Calculated properties

Bi₂MnMgS₄Br₂ (C2/m)
functional: r²SCAN+SOC
remark: not the ground state
net magnetic moment μ: 0.50 μB per atom

Al₃RuNb₈C₄ (Imm2)
functional: PET-OMat-S (machine-learned potential)
heat of formation: -0.47 eV per atom

AuNiPd₂ (P4/mmm), Hg-for-Au substitution (Hg_Au), sublattice concentration 1/8
functional: PBEsol+DMFT
highest long-lived on-site d-electron moment in the paramagnetic (PM) phase: 0.826 μB
largest equal-time local magnetic moment of any d shell: 1.061 μB

CdRbGeAs₂ (P1̄), (001) surface plane, film 12.2 angstroms in thickness
functional: r²SCAN
ionization potential: 4.26 eV

AlGa₂In₄P₇ (Cm), neutral native In interstitial (Inᵢ), 42 atoms per supercell, pure elements as reference
functional: MS1
remark: doubtful: it includes the strain energy of another functional's geometry
E_form: 4.55 eV

Pb7SnS8 (P4/mmm), As substituting for S (site 3 of 4), 1 in 16
functional: AM05
remark: doubtful: it includes the strain energy of another functional's geometry
energy of substitution: 1.47 eV

Sn₄Ni₃IrSr₂ (P4̄m2), Pd-for-Ni substitution (Pd_Ni) (4-fold site), sublattice concentration 1/12
functional: HSE
average DOS within approximately ±0.4 eV of the Fermi level: 0.442 states/eV per atom

Ti3Ni5 (P4/mmm), (110) surface, 10.8 Å film
functional: vdW-DF3-opt2
work function φ: 4.52 eV